DFT results

HISS run on m-HfO2, Br dopant on an O site (Br_O), on the O site with 3 Hf neighbours at a mean 2.08 Å, net spin 0 μB at charge +1 and 1 μB at charge 0 (remark: from an extrapolated curve; such barriers missed their lab check, and real ones can be far lower) finished: classical barrier for electron capture at charge state +1 (configuration-coordinate diagram) = 0.02 eV, nonradiative electron capture barrier in the Marcus approximation, charge state +1 before capture = 0.03 eV
DD-r²SCAN run on β-Si3N4, C–H defect pair (C_Si–H_i), net spin 1 μB at charge -2 and 0 μB at charge -3, in a metastable form at charge -3 (remark: it has rearranged away from the named sites; one charge is never the lowest (negative U); such barriers missed their lab check, and real ones can be far lower) finished: classical barrier for electron capture at charge state -2 (configuration-coordinate diagram) = 0.00 eV, nonradiative electron capture barrier in the Marcus approximation, charge state -2 before capture = 0.00 eV, Marcus barrier height for hole trapping at the defect with charge -3 = 1.17 eV
HISS run on Si, substitutional Cu dopant (Cu_Si), net spin 0 μB at charge -1 and 1 μB at charge -2 (remark: the spin is unsure; a lower electronic state was found; the carrier changes its orbital on the way; such barriers missed their lab check, and real ones can be far lower) finished: classical barrier for electron capture at charge state -1 (configuration-coordinate diagram) = 0.11 eV, nonradiative electron capture barrier in the Marcus approximation, charge state -1 before capture = 0.03 eV
r²SCAN run on alpha-quartz SiO2 (space group P3221), N on O's site, net spin 1 μB at charge 0 and 0 μB at charge -1 (remark: from an extrapolated curve; such barriers missed their lab check, and real ones can be far lower) finished: height of the crossing point above the initial-state minimum in the configuration coordinate diagram, hole capture at q = -1 = 0.72 eV
DD-r²SCAN run on GaN, Rh dopant on a Ga site (Rh_Ga), net spin 2 μB at charge 0 and 3 μB at charge -1 (remark: such barriers missed their lab check, and real ones can be far lower) finished: classical barrier for electron capture at charge state 0 (configuration-coordinate diagram) = 0.29 eV, nonradiative electron capture barrier in the Marcus approximation, charge state 0 before capture = 0.31 eV, Marcus barrier height for hole trapping at the defect with charge -1 = 0.84 eV
HISS run on β-Ga2O3, N in an interstitial position (N_i), net spin 2 μB at charge +1 and 1 μB at charge 0, in a metastable form at charge +1 (remark: such barriers missed their lab check, and real ones can be far lower) finished: classical barrier for electron capture at charge state +1 (configuration-coordinate diagram) = 0.15 eV, nonradiative electron capture barrier in the Marcus approximation, charge state +1 before capture = 0.20 eV
r²SCAN run on 4H-SiC (space group P63mc), O–vacancy defect pair (O_C–V_Si), on the hexagonal site of C and the quasi-cubic site of Si, net spin 1 μB at charge +1 and 2 μB at charge 0 (remark: may be a broken-symmetry spin state; such barriers missed their lab check, and real ones can be far lower) finished: height of the crossing point above the initial-state minimum in the configuration coordinate diagram, hole capture at q = 0 = 0.15 eV, Marcus barrier height for hole trapping at the defect with charge 0 = 0.15 eV